| Formula | Space group | Theory | Incompressibility [GPa] | expt. |
|---|---|---|---|---|
| KLaRu₂O₆ | No. 123 | MACE-MPA-0 (machine-learned potential) | 173 | - |
| WTiO4 | Pmn21 | PET-MAD-S 1.6 (machine-learned potential) | 231 | - |
| PbSnI4 | R-3m | r2SCAN+rVV10 | 14 | - |
| Sc₃InN₄ | No. 221 | PET-MAD-S 1.6 (machine-learned potential) | 197 | - |
| beta-HgS | F-43m | PET-OMat-S (machine-learned potential) | 47 | HgS (phase not stated): bulk modulus 68.6 GPa |
| NaAuC₂N₂ | No. 148 | SevenNet-0 (machine-learned potential) | 23 | - |
| Ti2TaC2Si | P63mc | PET-MAD-S 1.6 (machine-learned potential) | 185 | - |
| NbMoIr₆ | No. 187 | SevenNet-0 (machine-learned potential) | 307 | - |